At the HSE06 level, rhombohedral ZrScLaBaO6 (R3) shows a magnetic moment of 0.00 μB per atom.
According to HSE06, BaBON (R-3c) has a magnetic moment of 0.00 μB per atom.
At the r²SCAN level, cubic Au3Nd3Sb4 (I-43d) shows a K0 of 83 GPa.
According to r²SCAN+rVV10, Li4Ho3ScTe8 (P-3m1) has a mean atomic volume of 27.3 Å3/atom.